Calculated properties

a-As29S71
functional: a learned potential
density: 2.699 g/cm³
number density: 36.53 atoms/nm³
mean coordination: 2.286

amorphous 66.7SiO2·14.8CaO·12.7ZnO·5.8B2O3
functional: r2SCAN+rVV10
remark: a learned potential made the glass
density: 2.607 g/cm³
Young's modulus: 57.8 GPa
mean coordination of the cations: 4.19
mean bond length: 1.804 Å
formation energy: -2.85 eV/atom

a-Sb40Te12S48
functional: r2SCAN+rVV10
remark: a learned potential made the glass
density: 4.476 g/cm³
Young's modulus: 18.9 GPa
mean coordination: 2.50
mean bond length: 2.575 Å
formation energy: -0.171 eV/atom

a-Si0.9Al0.1O0.249N1.134
functional: r2SCAN with HSE06's shift
remark: a learned potential made the glass
calculated Tauc gap: 4.80 eV
refractive index at 633 nm: 1.974

amorphous 88.9ZnO·11.1In2O3
functional: r2SCAN+rVV10
remark: a learned potential made the glass
density: 5.918 g/cm³
Young's modulus: 94.3 GPa
mean coordination of the cations: 4.39
mean bond length: 2.024 Å
formation energy: -1.58 eV/atom

glassy silicon aluminum boron oxynitride (Al/(Si+Al+B) = 0.22, B/(Si+Al+B) = 0.22, N/(N+O) = 0.22)
functional: r²SCAN
remark: a learned potential made the glass
static dielectric constant: 4.91

glassy silicon aluminum magnesium calcium oxynitride (Al/(Si+Al+Mg+Ca) = 0.19, Mg/(Si+Al+Mg+Ca) = 0.18, Ca/(Si+Al+Mg+Ca) = 0.1, N/(N+O) = 0.18)
functional: r²SCAN
remark: a learned potential made the glass
static dielectric constant: 7.73

amorphous 55.9ZrO2·32.4TiO2·11.7Bi2O3
functional: r2SCAN+rVV10
remark: a learned potential made the glass
density: 5.943 g/cm³
Young's modulus: 116 GPa
mean coordination of the cations: 6.10
mean bond length: 2.127 Å
formation energy: -3.13 eV/atom